DFT results

compound	symmetry	case	method	remark	highest spin moment of any atom [μB]
Cs4RhO4	C2/m	-	mBEEF	-	1.626
cubic CaMnF<sub>6</sub>	Fm-3m	-	PBEsol+U	-	2.861
thortveitite-type Mn<sub>2</sub>P<sub>2</sub>O<sub>7</sub>	-	-	mBEEF	not the ground state	4.614
brownmillerite-type Ca<sub>2</sub>Al<sub>2</sub>O<sub>5</sub>	-	Y substitutional on Ca (Y<sub>Ca</sub>), 1 in 8	DD-RSH-CAM	doubtful: the result may have an error that comes from the set-up or the analysis	0.065
cubic MoO<sub>2</sub>	Fm-3m	(111) face, 8.5 Å film	DFT-HSE06	-	1.423
PaCl4	-	(001) film, about 8 Å thick, with I for the outermost Cl	DFT-PBEsol	-	1.044
L10 CoPt	-	Sb substitutional on Co (Sb<sub>Co</sub>), 1 in 16	r2SCAN+rVV10	-	2.213
trigonal ordered In<sub>0.25</sub>Al<sub>0.75</sub>P<sub>0.625</sub>As<sub>0.375</sub>	P3m1	neutral P vacancy (V<sub>P</sub>) (site 1 of 5), 48-atom cell	DFT-r2SCAN	-	0.109